DFT results

[r2SCAN meta-GGA] Au5Sn in R32, -0.8% biaxial strain in the (10-10) plane: density of electronic states g(E) within roughly 0.2 eV on either side of the Fermi level = 0.269 states/eV per atom, average of the two in-plane principal stresses (tension taken as positive) = -0.861 GPa
[DFT (PBEsol)] WVO4 (tungsten vanadium oxide) in Cmmm, uniaxial strain ε = -3% along [100]: cell volume per atom = 10.3 Å³ per atom